{"formula": "Ba₃Mg₂Bi₃", "sg": "P4̄m2", "case": "under 4.5 GPa", "xc": "PBE", "change in volume [%]": -16.52}